First-principles data

According to HSE, Cu2BeGeSe4 [I-4] has a theoretical energy gap of 1.36 eV.
According to r²SCAN, the (10-10) surface plane of Ti4SiN2 [P63/mmc] has an E_surf of 1.86 J/m^2.
At the a hydrogen-like model (on r2SCAN's band mass) level, interstitial Li in BaSr3Ti4O12 [I4mm] (remark: a hydrogen-like estimate) shows an EC − ED of 0.00 eV and a deepest defect level measured from the nearest band edge of 0.00 eV.
According to r²SCAN, the (103) surface plane of Be2PbGeP4 [I-4] has an E_surf of 0.85 J/m^2.
According to r²SCAN, Ta8Ru [I4/mmm] has a theoretical energy gap of 0.00 eV.
According to r²SCAN, ZrNi3Ge2 [C2/m] (remark: the magnetic order is undecided) has a largest atomic magnetic moment of 0.24 μB, a μ_0M_s of 0.00 T, a magnitude of the spin polarization at the Fermi level of 0.00 % and an energetic preference for ferromagnetism over the lowest-lying alternative ordering of -2 meV per magnetic atom.
At the r2SCAN+rVV10 level, the (101) surface plane of Ag2HgSnTe3S [P1] (remark: perhaps lowered by a distortion) shows an E_surf of 0.35 J/m^2.
At the r²SCAN level, the (001) surface plane of Ti2NbPd [P4/mmm] shows a work function Φ of 4.04 eV.